DFT results

formula  space group  functional  remark  ΔE_mix vs. Imma ScZnAlO4 and Imma ScMgAlO4 [meV atom⁻¹]
ordered ScMg0.5Zn0.5AlO4  Imm2, No. 44  GGA-PBEsol  doubtful: it includes the strain energy of another functional's geometry  -1.408